First-principles data

At the r²SCAN level, Ni$_6$TiGe (space group P4/mmm) shows a colour CIELAB (L*) of 85, a colour CIELAB (a*) of 3, a colour CIELAB (b*) of 2 and a colour CIELAB (C*) of 4.
According to r2SCAN+U+rVV10, FrVBr3 (space group P63/mmc) has a nearest neighbours (V–Br) of 2.65 Å and a nearest neighbours (Fr–Br) of 3.81 Å.
At the r2SCAN+U level, Nb$_2$Fe$_2$BaO$_9$ (space group Fmm2) shows a mean Bader basin volume (Ba) of 19.6 Å³, a mean Bader basin volume (Fe) of 9.5 Å³, a mean Bader basin volume (Nb) of 9.0 Å³ and a mean Bader basin volume (O) of 15.2 Å³.
At the r2SCAN+rVV10 level, HgCu$_2$K$_2$Cl$_6$ (space group C2/m) shows a mean Bader basin volume (K) of 22.5 Å³, a mean Bader basin volume (Cu) of 15.3 Å³, a mean Bader basin volume (Hg) of 20.5 Å³ and a mean Bader basin volume (Cl) of 30.9 Å³.
According to r²SCAN, VLaN$_2$ (space group C2) has a mean Bader charge (La) of 1.77 e, a mean Bader charge (V) of 1.53 e and a mean Bader charge (N) of -1.65 e.
According to r2SCAN+rVV10, SnAcRbS$_4$ (space group P2$_1$/m) has a hole mass (along b) of 0.27 m_e, a hole mass (along a) of 3.9 m_e and a hole mass (normal to the ab plane) of 19 m_e.
According to r²SCAN, BaTiP$_2$O$_8$ (space group P-3m1) has an electron effective mass of 1.60 m_e.
At the HSE level, C$_8$H$_{10}$Li$_4$O$_{13}$ (space group C222$_1$) shows a calculated least direct gap of 6.44 eV and a calculated band gap with spin-orbit coupling of 6.31 eV.
At the r²SCAN level, V$_4$AlS$_8$ (space group F-43m) shows a states at the Fermi level of 0.22 per eV per atom.
According to r²SCAN, Rh6In2C (space group Fm-3m) has an electrons per atom (filled shells, Rh 4d) of 8.1, a band centre from the Fermi level (filled shells, Rh 4d) of -2.55 eV, an electrons per atom (filled shells, In 5s) of 1.1, a band centre from the Fermi level (filled shells, In 5s) of -6.50 eV, an electrons per atom (filled shells, In 5p) of 2.0 and a band centre from the Fermi level (filled shells, In 5p) of -3.67 eV.
According to HSE, F-samarium disilicate (remark: 4f levels left out) has a calculated band gap of 6.9 eV.
According to r2SCAN+rVV10, InSn4Te5 (space group R-3m) has a resistivity times mean free path along worst axis of 37.3 ×10⁻¹⁶ Ω m².